Simulation summary

Task: estimate the HSE06 result for Ga3Al3AgSr (P4mm, no. 99) (-1% (100) biaxial strain).
Answer: theoretical band gap 0.00 eV

Task: estimate the HSE06 result for niobium pentoxide (Nb2O5) (Pmma, no. 51).
Answer: theoretical band gap 2.70 eV
Experimentally, Nb2O5 (amorphous) has a band gap of 3.4 eV.